Calculated properties

Within r2SCAN+rVV10, MgGeTeO6 (P4_2nm, tetragonal) is found to have a m*_DOS,e of 0.33 m_0, a density of states effective mass of holes mdh of 1.55 m_0, a closest approach in energy of the next band to the lowest conduction band in the vicinity of the CBM of 1.51 eV, an electron effective mass in the lightest direction of 0.32 m_0, a heaviest principal electron mass of 0.35 m_0 and a magnitude of the exchange splitting of the conduction band edge of 0.00 eV.

Within hybrid DFT (HSE06), lutetium bismuth oxide (Lu3BiO6) (Ia-3, cubic) is found to have a calculated direct band gap of 3.46 eV and a calculated E_gap with SO coupling of 3.15 eV.

Within r2SCAN+D4, GeSi4As (R-3m, rhombohedral) is found to have an exfoliation energy per unit area of 16.0 meV/Å² and a non-dispersion part of the exfoliation energy of 4 meV/Å².

In2Ge2S5 (Pna21) was studied in DFT (r2SCAN), where its bulk elastic modulus equals 25 GPa.

Within DFT-LDA, ScMnCu4 intermetallic (F-43m, cubic) is found to have a magnetic moment per atom of 0.68 μ_B/atom.

Within DFT (r2SCAN), Be50C19N8 (P-31m, trigonal) is found to have a formation enthalpy of -0.48 eV/atom.

The (001) surface of α'-Sr2SiO4 (Pnma) was studied in DFT (r2SCAN), where its E_surf equals 0.84 J m⁻².

Within r2SCAN+D4, the (01-13) facet of scandium iodide (ScI2) (P-3m1, trigonal) is found to have an E_vac − EF of 3.73 eV.

zirconium niobium telluride (ZrNbTe4) (P2/m, monoclinic) was studied in r2SCAN+D4, where its formation enthalpy equals -0.76 eV/atom.

Si20S39 (P1, triclinic) was studied in DFT (r2SCAN), where its electronic part of the relative permittivity at the r²SCAN level equals 5.10.

EuMg11Si12O36 (Pmm2, orthorhombic) was studied in DFT (r2SCAN), where its bulk elastic modulus equals 216 GPa.

Ac4O3(O2)3 (R3c) (no spin) was studied in hybrid DFT (HSE06), where its cell volume per atom equals 17.4 Å³/atom.

Within DFT (r2SCAN), Ca8AuB5N10 (P4/mmm) is found to have a magnetic moment per atom of 0.00 μ_B/atom.

Within the study of adsorption in HSE06 (starting from r2SCAN's structures), a (11-20)-oriented KGeP surface (R3m, rhombohedral) (slab: large) is found to have a HSE06 adsorption energy of H of -0.42 eV.

Within derived from HSE06, and from the study of doping limits (r2SCAN, against HSE06's band edges), ZnGaON (Pmn2_1, orthorhombic) is found to have a Fermi energy range ΔEF between the two doping limits of 1.21 eV.

Zn4Be3H4Te5 (P-4) was studied in r2SCAN+rVV10, where its ρ_calc equals 4.69 g cm⁻³, its energy relative to competing phases equals 41 meV per atom and its cohesive energy Ec equals 2.84 eV/atom.

cesium yttrium iodide (Cs3Y2I9) (C2/c, monoclinic) was studied in hybrid DFT (HSE06), where its calculated direct band gap equals 3.67 eV.

Within r2SCAN+U, Mg35Mn4GeO40 (Cm, monoclinic) is found to have a formation enthalpy of -2.86 eV/atom.

Within hybrid DFT (HSE06), LuFe2SiC (Cmcm, orthorhombic) is found to have a calculated energy band gap of 0.00 eV.

Within DFT (r2SCAN), Ba5V3O12F apatite is found to have a ρ_calc of 4.69 g cm⁻³, an energy relative to competing phases of -3 meV per atom and a cohesive energy Ec of 6.02 eV/atom.

rhodium molybdenum oxide (Rh2Mo3O12) (Cmmm, orthorhombic) was studied in r2SCAN+U (remark: the magnetic order is undecided), where its magnetic moment per atom equals 0.01 μ_B/atom.

Li3Zn2Be2Al3S10 (P1, triclinic) was studied in G0W0@r2SCAN (with r2SCAN's spin-orbit coupling added), where its smallest direct bandgap in single-shot GW (G₀W₀) with spin–orbit effects equals 5.45 eV and its calculated G0W0+SOC direct–fundamental gap difference equals 0.00 eV.

The (1 1 1) facet of lanthanum tin germanide (LaSnGe) (Cmcm, orthorhombic) was studied in DFT (r2SCAN), where its E_surf equals 0.60 J m⁻².

Within DFT (r2SCAN), Ti3N4 (Cmmm) is found to have a rigidity modulus of 162 GPa and an E of 394 GPa.

Within r2SCAN+rVV10, a (1 0 0)-oriented In2SiS3 surface (P-1, triclinic) is found to have an E_surf of 0.25 J m⁻².

magnesium iridium boride (MgIr3B4) (Cmcm, orthorhombic) was studied in DFT (r2SCAN), where its calculated energy band gap equals 0.00 eV.

Cd4Se3S (Pmn21) was studied in r2SCAN+rVV10, where its rigidity modulus equals 14 GPa and its E equals 40 GPa.

Within r2SCAN+rVV10, Ba5P3 (Pnma) (remark: the magnetic order is undecided) is found to have a magnetic moment per atom of 0.12 μ_B/atom.

Within DFT (r2SCAN), lanthanum palladium germanide (LaPdGe) (P6_3/mmc, hexagonal) (element: Pd) is found to have a surface energy γ of the lowest-energy face in its most stable termination of 0.98 J m⁻².

Within r2SCANh, calcium gold titanium oxide (Ca16AuTi15O48) (P1, triclinic) is found to have an energy relative to competing phases of 22 meV per atom.

Within r2SCAN+rVV10, CsV8MoSn6Sb5 (Cmmm, orthorhombic) is found to have a bulk elastic modulus of 52 GPa.

Within hybrid DFT (HSE06), Mg2VO3 (I4/mmm) is found to have a calculated energy band gap of 2.52 eV.